DFT results

Q: What does r2SCAN+D3(BJ)-ATM give for the (100) face of tetragonal BaRhGe3 (I4mm, no. 107) (film thickness 11.3 Å)?
A: The work function is 3.6 eV.

Task: estimate the DFT (r2SCAN) result for the (10-10) surface of Nb4V2C3 (P31m) (4.6 Å film).
Answer: mean distance to the nearest neighbour 2.022 Å, distance between the film's outermost nuclei 3.041 Å and shortest distance between two atoms 1.938 Å